DFT results

1. interstitial In near the interface of amorphous HfO2 on amorphous In3GaZn2O8, 1.0 Å into the amorphous HfO2 from interface 1, bonded to 4 O at charge +3, bonded to 1 In + 3 O at charge +1: HSE06 (remark: one site in one model) net spin moment, q = +2 1 Bohr magnetons, length of the shortest bond formed by the In atom, with O, charge state +2 2.019 Å, partial charge of the indium atom from intrinsic atomic orbitals, charge state +2 0.86 e, highest Hirshfeld atomic spin density, on In, q = +2 0.39 Bohr magnetons
2. Si2H6* on Si-terminated C54-TiSi2(111) precovered by I* at 5.9 nm⁻², slab area 1.36 × 10⁻¹⁴ cm² per cell: rev-vdW-DF2 (remark: this method missed its lab check on clean surfaces; the layer has a lower arrangement that the search missed) adsorption energy E_ads (negative = bound) -0.39 eV
3. m-zirconium(IV) oxide, Ga replacing Zr, total magnetic moment 1 μB for q = 0 and 0 μB for q = -1: r2SCAN (remark: the same atoms are lower as another defect; the host also self-traps holes; such energies were too low in their lab check) vertical photoionisation energy for hole release from charge state 0 1.18 eV
4. the reaction SiHF* → SiH* + F* on Co/Si-terminated CoSi2(110): rev-vdW-DF2 (remark: not checked against measurements) ΔE_rxn (species adsorbed separately) -0.22 eV
5. Q³ α-cristobalite SiO2(101) surface (4.9 SiOH nm⁻²), band of the bend of OH bonded to Hf and Si (one mode per cell) at the reacting site before the step O-HfBr3* + H2O → O-HfBr2(OH)* + HBr (earlier: HfBr4 binds at O-H and loses Br as HBr), computational cell 1.6 nm² in area: r2SCAN+rVV10 (remark: not checked against measurements) per-cell infrared absorption intensity for light polarized normal to the surface 130 km/mol
6. W at the Σ3 (111)[1-10] symmetric tilt grain boundary (coherent twin) in fcc Rh, substituting for Rh, 3.2 solute atoms per nm²: LAK + Landauer transport (remark: the same calculation in r2SCAN missed its lab check on pure metals' clean boundaries; may not be converged) ΔRA relative to the clean boundary 0.152 fΩ m², area-normalized resistance 0.220 fΩ m², mean electron reflection probability 32.9 %, areal Landauer conductance 1.499 ×10¹⁵ S/m²
7. clean Al-adatom-reconstructed AlN(0001)-2×2, neutral Y atom on Al's site, simulation box cross-sectional area: 1.00 nm2: rev-vdW-DF2//r2SCAN+rVV10 (remark: r2SCAN+rVV10 missed its lab check; includes a rearrangement of the surface) segregation energy from the fifth atomic layer to an adatom's place (negative if favourable) -0.51 eV, segregation energy from the fifth atomic layer to the top atomic layer (a site that bears an adatom) (negative if favourable) -1.29 eV, segregation energy from the fifth atomic layer to the top atomic layer (a threefold site) (negative if favourable) -2.83 eV, ΔE_seg from layer 5 to layer 3 (negative = favourable) -0.10 eV
8. wurtzite gallium mononitride, Ca replacing Ga neighboring Ge replacing Ga, q = +1, S = 1/2, approximately C1 symmetry: r2SCAN on HSE06 geometries total spin-up minus spin-down population of the Ca atoms 0.04 electrons, total spin-up minus spin-down population of the Ga atoms -0.03 electrons, total spin-up minus spin-down population of the Ge atoms 0.00 electrons, total spin-up minus spin-down population of the N atoms 0.99 electrons
9. YSi (Cmcm), interstitial O next to a vacancy of Si: r2SCAN + defect scattering theory (remark: not checked against measurements) Tr(Δρ0)/(3c) (c → 0) 83.3 μΩ cm per at.%, specific residual resistivity along the a axis (dilute limit) 162 μΩ cm per at.%, b-axis residual resistivity per atomic percent in the dilute limit 72.2 μΩ cm per at.%, Δρ0,c per at.% in the dilute limit 16.2 μΩ cm per at.%
10. bare monoclinic HfO2(-111), surface O atom (bonded to 2 Hf, and to Si of the adsorbate; level with the adsorbate-free surface's top heavy atom) beside intact adsorbed trisilylamine, coverage 0.76 per nm²: r2SCAN+rVV10 (remark: at best metastable, as a reacted form is lower) minimum O–Hf bond length 2.09 Å, longest O–Hf bond length 2.19 Å, O–Si(ads) bond length 1.67 Å
11. Mo (Im-3m), Si-O pair (Si on Mo's site and interstitial O), 108-site supercell: PBEsol on rescaled r2SCAN geometries (remark: not checked against measurements; the interaction reaches far, so further shells and periodic images may matter; only an order of magnitude, with no vibrational entropy) base-10 logarithm of the mass-action constant for pair formation at 100 °C (dilute solution, concentrations per host atom) 11.4, base-10 logarithm of the mass-action constant for pair formation at 400 °C (dilute solution, concentrations per host atom) 6.5
12. β-Si3N4(10-10) with 4.5 NH2 and 4.5 NH per nm², etch step (*N)3Si(NH2) + HCl(g) → (*N)3SiCl + NH3(g) (HCl replacing NH2), 1.32 nm² cell: HSE06-D3(BJ)//r2SCAN+rVV10 with a ωB97M-V cluster correction (remark: r2SCAN+rVV10 missed its lab check on barriers; a higher saddle may lie on the way; a lower path may exist; a proton is already shared or passed in the adsorbed state; the saddle covers only a later part of the step) forward barrier from the adsorbed state 1.38 eV
13. InGaZnO4 (P2/m), Al on Zn's site next to a vacancy of In, with its cations ordered, on the In site with 6 O neighbours at a mean 2.19 Å, net spin 1 μB at charge +1 and 2 μB at charge 0, in a metastable form at charge +1: DD-r2SCAN (remark: the same atoms are lower as another defect; may be a broken-symmetry spin state; one charge is never the lowest (negative U); the spin is unsure; the carrier's state changes on the way, so the curve is extrapolated; from an extrapolated curve; such barriers missed their lab check, and real ones can be far lower) height of the crossing point above the initial-state minimum in the configuration coordinate diagram, electron capture at q = +1 0.38 eV
14. amorphous SiOₓ with x = 1.75 (modelled as Si40O70), reaction Si-Si + H2 → Si-H + H-Si of one molecule with one Si-Si bond, at one 2.35 Å bond picked as typical, with the attacked Si bonded to 3 O and 1 Si, and the leaving Si to 3 O and 1 Si at angles of 105°, 112° and 116° to the bond: r2SCAN+rVV10 (remark: not checked against measurements; the glass is a bond-switching model) pre-reactive complex energy relative to the separated reactants (free molecule and empty glass) -0.10 eV
15. S on the Si site at the tetragonal MoSi2(110)/Ru(0001) coincidence interface, substitutional Si site, distance to interface 1.3 Å, area per solute atom 1.24 nm², surface unit cell ratio 7:19, rotation angle 4.2°, Ru strain 1.6% and 1.3%: r2SCAN (remark: not checked against measurements; an idealized interface, with no sites tried inside the Ru) segregation energy from substitutional solution in the MoSi2 bulk (negative when the solute is bound) -1.21 eV
16. wurtzite aluminium nitride (P63mc), Ge replacing Al neighboring the N self-interstitial, charge -1, spin 1/2, about Cs symmetry, nucleus: Ge with 4 N at 1.79 to 2.03 Å, part of the defect and with the most spin: DD-PBE0 on HSE06 geometries (remark: this charge is never the stable one) ⁷³Ge NQCC (eQV_zz/h) 78.5 MHz, integrated spin magnetization in the atom's Voronoi volume 0.314 electrons